Simulation summary

We ran ωB97M-V//ωB97X-D3(BJ) on the gas-phase dissociative electron attachment e⁻ + SbH(tBu)2 → Sb(tBu)2⁻ + H (remark: not checked against measurements) and found that its thermochemical threshold energy at 0 K is 1.68 eV. When a Cl–F defect pair (Cl_C–F_i) in 4H-silicon carbide (on the hexagonal site of C, net spin 1 μB at charge +1 and 0 μB at charge 0) is calculated with DFT-r2SCAN (remark: depends on the cell's size; such values missed their lab check), the relaxation energy (charge +1, from the geometry of charge 0) is 0.36 eV, the Huang Rhys factor (charge +1, from the geometry of charge 0) is 6.0, the effective phonon energy (charge +1, along the +1/0 configuration coordinate) is 52 meV, the relaxation energy (charge 0, from the geometry of charge +1) is 0.24 eV, the Huang Rhys factor (charge 0, from the geometry of charge +1) is 4.0 and the effective phonon energy (charge 0, along the +1/0 configuration coordinate) is 48 meV. When ZnO in the NaCl (B1) structure with 12.5% indium on the metal sites and compensating metal vacancies on 6.25% of them (stress-free, one quasi-random Zn39In6O48 cell) is calculated with DFT-PBEsol (remark: not checked against measurements), the lattice constant a is 4.319 Å. We ran rev-vdW-DF2 on the surface step NbBr5* + H* → NbBr4* + HBr* on the Si-terminated NbSi2(10-12) surface carrying 9.8 preadsorbed H per nm² (1.53 nm² cell) (remark: this method missed its lab check on clean surfaces' barriers; the barrier may be too high, as the path starts above the reactants' lowest state; the saddle has no imaginary mode on a rigid slab; the layer rearranges into a higher form than its reference, and a lower one may exist; the clean surface's value is doubtful) and found that its energy of the transition state less that on the clean surface, both relative to the gas is 1.85 eV.